Calculated properties

Within optB88-vdW on rev-vdW-DF2 geometries, an ordered monolayer of the phosphonic acid C8H19O3P (R-PO(OH)2 → RPO3H* + H*, R = octyl, H* on a surface anion) on TiO₂(101) (anatase, clean surface) (2.58 molecules per nm², 1 per cell) (remark: not checked against measurements) is found to have a reaction energy per molecule (from the uncoated surface and the gas, negative if favourable) of -3.20 eV.

a free-standing (011) film of 8 cation layers cut from polar orthorhombic (Pca21) ZrO2 (polar axis c, with 3 × (O replaced by NH) on each face per 38 Å² cell) was studied in HSE06 on r²SCAN+rVV10 geometries (remark: this method missed its lab check; it may have no barrier to the lower form; sensitive to the arrangement of H; only metastable; the k-mesh can miss a band edge), where its ionisation energy (from the bulk band edge, polarization's positive face) equals 5.64 eV and its ionisation energy (from the bulk band edge, polarization's negative face) equals 6.75 eV.

Within PBEsol, the band of the O-H stretch of OH bonded to Ge (4 modes per cell) on Ge(100)-2×1 saturated with one OH and one H per dimer (OH groups aligned on one side of the row) (1.3 nm² cell) is found to have a mean length of the stretching bonds of 0.976 Å.

Within HSE06 on r²SCAN+rVV10 geometries, polar orthorhombic (Pca21) HfO2 with Ba on 3.12% of the cation sites and compensating vacancies on 1.56% of the O sites ((111) film at +1% biaxial strain, one quasi-random Hf31BaO63 cell, uniform polarization reversal with the polar and spacer layers swapping roles) is found to have a theoretical band gap (at the transition state) of 5.7 eV.

Slip by [0001] on (10-10) in BN (P63mc) (between atomic planes 1.47 Å apart) was studied in LDA on r²SCAN geometries (remark: not checked against measurements; the true top may lie between two points; the crystal came apart on this path, so it's no barrier to slip), where its unstable stacking fault energy (relaxed only along the normal) equals 8324 mJ/m².

Within r²SCAN+rVV10, a Si atom (bonded to 2 H and N, and to 2 Ni and Si of the surface) of intact adsorbed SiH3(NiPr2) on bare NiSi(010), in the setting Pnma, whose b is the shortest axis (coverage 0.89 per nm²) (remark: the thin slab distorts; the surface is metastable, as it has a lower form) is found to have a height above the adsorbate-free surface's top heavy atom of 2.0 Å.

t-ZrO₂:In (P42/nmc) with 6.25% In on the cation sublattice and 1.56% charge-compensating V_O on the O sublattice (stress-free, one quasi-random Zr30In2O63 cell) was studied in r2SCAN (remark: not checked against measurements), where its shortest edge of the pseudocubic cell equals 5.098 Å, its middle edge of the pseudocubic cell equals 5.100 Å and its longest edge of the pseudocubic cell equals 5.220 Å.

fluorite-type cobalt disilicide (r2SCAN structure) was studied in PBEsol + Boltzmann transport with a constant mean free path (remark: not checked against measurements), where its transverse orbital magnetoresistance Δρ/ρ (averaged over three axes, with field times mean free path at 100 T nm) equals 0.21 %, its transverse orbital magnetoresistance Δρ/ρ (averaged over three axes, with field times mean free path at 1000 T nm) equals 7.7 %, its longitudinal orbital magnetoresistance Δρ/ρ (averaged over three axes, with field times mean free path at 100 T nm) equals 0.16 % and its longitudinal orbital magnetoresistance Δρ/ρ (averaged over three axes, with field times mean free path at 1000 T nm) equals 6.1 %.

the gas-phase reaction SiH3OCH3 → SiH2OCH3 + H was studied in a collision-limit estimate on ωB97M-V//PBE0-D3(BJ) with Lindemann falloff (remark: not checked against measurements), where its log10 of an upper bound on the rate constant in s⁻¹ (300 °C, in 100 Pa of N2) equals -18.4.

The reaction Hf* + 2 Al(CH3)3(g) → [2 Al in Hf's place, with 2 CH3 adsorbed]* + Hf(CH3)4(g) at a top Hf atom (originally bonded to 5 O) on amorphous HfO₂ with an unpassivated surface (1.19 nm² cell) was studied in HSE06-D3(BJ)//r²SCAN+rVV10 (remark: not checked against measurements; one patch of a glass that a learned potential made; the new atom lies far from the old one's site), where its reaction energy of the conversion equals -1.28 eV.

The reaction C4H9S* + H2O → BuSH + OH* at a full inhibitor layer of butanethiol (bound by BuSH → C4H9S* + ½ H2; 5.6 per nm²) on bare TiN(100) (1.78 nm² cell, gas at 10 Pa) was studied in transition-state theory on rev-vdW-DF2//r²SCAN+rVV10 (remark: r2SCAN+rVV10 missed its lab check on layers' densities and losses), where its log10 of the reverse rate constant in s⁻¹ (250 °C) equals 11.8, its Arrhenius activation energy of desorption of the gaseous product (250 °C) equals 0.64 eV, its log10 of the rate constant of desorption of the gaseous product in s⁻¹ (250 °C) equals 12.5 and its log10 of the reaction probability per collision (250 °C) equals 0.0.

Within ωB97M-V//PBE0-D3(BJ), the gas-phase reaction TaEt4 → TaEt3 + Et (remark: a ground state's spin is unsure) is found to have a bond dissociation enthalpy at 298 K of 281.1 kJ/mol, a Gibbs energy of reaction at 298 K and 1 bar of 230 kJ/mol, a Gibbs energy of reaction at 500 K and 1 bar of 192 kJ/mol and a Gibbs energy of reaction at 700 K and 1 bar of 154 kJ/mol.

A Zn atom (bonded to 4 O at 1.90 to 2.08 Å) (the lower in coupling of 2 such) in a-In–Ga–Zn–O with cation ratio In:Ga:Zn = 2:1:2 (defect-free, quenched sample 4) was studied in r²SCAN with semicore states (remark: such values missed their lab check; a learned potential made the glass; the sign means little, as η is near 1), where its quadrupole coupling C_Q of ⁶⁷Zn equals 25.4 MHz.

Within ωB97M-V/SMD//B3LYP-D4, acid hydrolysis of the Ge–N bond by aqueous H₃O⁺ in the Ge(OH)₃-NHGe(OH)₃ cluster model of an oxidized germanium nitride surface (3 further explicit waters, etchant at 1 mol/L, associative path) (remark: this method missed its lab check; the change with temperature is unreliable; a lower path may exist) is found to have a Gibbs energy barrier at 80 °C (largest rise from the reactants or any minimum reached first) of 52.3 kJ/mol, a log10 of the Eyring rate per bond in s⁻¹ (80 °C, 1 mol/L of etchant) of 5.1, a Gibbs energy barrier at 160 °C (largest rise from the reactants or any minimum reached first) of 71.6 kJ/mol and a log10 of the Eyring rate per bond in s⁻¹ (160 °C, 1 mol/L of etchant) of 4.3.

Within transition-state theory with Eckart tunneling on ωB97M-V//ωB97X-D3(BJ), the gas-phase ligand exchange MoHCp(CO)3 + AlH3 → MoH2(CO)3 + AlH2Cp (remark: not checked against measurements; in ωB97M-V at 300 °C it's limited by the products' separation, so only an upper bound; a species has a lower, rearranged form) is found to have a log10 of the rate constant in cm³ molecule⁻¹ s⁻¹ (100 °C, high-pressure limit) of -41.6, a log10 of the rate constant in cm³ molecule⁻¹ s⁻¹ (200 °C, high-pressure limit) of -34.2, a log10 of the rate constant in cm³ molecule⁻¹ s⁻¹ (300 °C, high-pressure limit) of -29.4 and a log10 of the rate constant in cm³ molecule⁻¹ s⁻¹ (400 °C, high-pressure limit) of -26.0.

Within CCSD(T)//ωB97X-D3(BJ), the gas-phase ion-pair formation e⁻ + AlH(OSiH3) → AlH⁺ + SiH3O⁻ + e⁻ (remark: not checked against measurements) is found to have a thermochemical threshold energy at 0 K of 9.37 eV.